DFT results

With HSE06+BSE, we obtain for MoO₆W in R3m (-1.5% biaxial strain in (0001), no Poisson relaxation) a lowest direct exciton binding energy of 0.512 eV and a RI at 589 nm (incl. excitons) of 2.461.